Simulation summary

We ran LAK with a full core hole on r2SCAN geometries on an O atom (neighbours In at 2.18 Å (which has 7 O), In at 2.18 Å (6 O), In at 2.26 Å (5 O), In at 2.28 Å (6 O)) in amorphous In2O3 (a-In2O3) (undefected host, quenched structure no. 2, broadening width 1 eV, energies corrected to reproduce the experimental peak in ZnO) (remark: not checked against measurements; a learned potential made the glass) and found that its O K-edge absorption cross section at the 1st of 2 peaks is 1.04 Mb and its O K-edge XANES peak height (absolute cross section, 2nd of 2 peaks) is 0.90 Mb.
When an O vacancy in amorphous In-Zn oxide (In:Zn = 1:5) (mean over sites) is calculated with DD-PBE0 + transition-state theory with r2SCAN prefactors (remark: a learned potential made the glass; not checked against measurements; only 5 of 24 sites gave a value; in r2SCAN it would probably ionise first at most sites; a larger cell would probably lower r2SCAN's barrier at most sites), the common logarithm of the vacancy jump frequency in s⁻¹ over the lowest barrier, charge state 0, at 100 °C is -4.3, the common logarithm of the vacancy jump frequency in s⁻¹ over the lowest barrier, charge state 0, at 250 °C is 0.9 and the common logarithm of the vacancy jump frequency in s⁻¹ over the lowest barrier, charge state 0, at 400 °C is 3.7.
When a threefold-coordinated Ge atom with one dangling bond and three O neighbours, near the interface between GeO2 and Ge(001) (a-GeO2, 3.6 Å from interface 2, EF at Ge VBM, chemical potential from the H2 molecule) is calculated with HISS (remark: one site in one model; not converged with the cell's size; not checked against measurements), the E_form(q = +1) with respect to the H-passivated site is 1.30 eV.
When migration of the F interstitial in Mo (path: the lowest for long-range travel) is calculated with GGA-PBEsol (remark: this method missed its lab check), the Em(ΔV/V0 = -1.5%, hydrostatic strain) is 0.243 eV, the Em(ΔV/V0 = +1.5%, hydrostatic strain) is 0.240 eV, the migration energy at -2% biaxial strain in the (110) plane for the most favorable orientation is 0.202 eV, the migration energy at +2% biaxial strain in the (110) plane for the most favorable orientation is 0.059 eV, the lowest migration barrier over all orientations with uniaxial stress along [100] giving -1% strain is 0.214 eV and the lowest migration barrier over all orientations with uniaxial stress along [100] giving +1% strain is 0.187 eV.